Simulation summary

Cs4Mg3F10 [Cmce, #64] by DFT (r2SCAN) => ratio of bulk modulus to shear modulus 2.13, compressional wave velocity 3.85 km s⁻¹, transverse sound velocity 2.07 km s⁻¹, mean sound speed 2.31 km s⁻¹, characteristic Debye temperature Θ 263 K, lower limit of lattice thermal conductivity 0.65 W/(m K)